PBEsol run on (211)-oriented dihafnium nitride surface [P42/mnm, no. 136] finished: work function φ = 3.41 eV
r2SCAN run on niobium nitride Nb3N2 [R-3c, no. 167], (11-20) surface finished: work function φ = 3.42 eV
r2SCAN+rVV10 run on manganese palladium telluride MnPdTe4 [C2/m, no. 12], (100) surface finished: work function φ = 4.91 eV
r2SCAN run on Cr5B6 [Cmmm], (081) surface finished: work function φ = 4.96 eV
r2SCAN+rVV10 run on (100)-oriented Zr4TiSiSb2 surface [I4/mcm, no. 140] finished: work function φ = 4.05 eV
r2SCAN run on (111)-oriented A15 Nb3Si surface finished: work function φ = 3.75 eV
r2SCAN run on La3Ta2N6 [I4/mmm], (102) surface finished: work function φ = 2.83 eV
r2SCAN run on Ca-Zn-Ga compound CaZnGa3 [I4mm, no. 107], (100) surface finished: work function φ = 3.93 eV
r2SCAN+rVV10 run on NaSn2Se3 [Immm], (101) surface finished: work function φ = 4.75 eV
vdW-DF3-opt2 run on (111)-oriented strontium surface [Fm-3m, no. 225] finished: work function φ = 2.79 eV [measured: Sr (fcc, Fm-3m): work function = 2.6 eV]
r2SCAN run on Ti-Ta-Ir compound Ti4TaIr [C2/m, no. 12], (010) surface finished: work function φ = 4.39 eV
PBEsol run on zirconium ruthenium antimonide Zr5RuSb3 [P63/mcm, no. 193], (21-30) surface finished: work function φ = 3.94 eV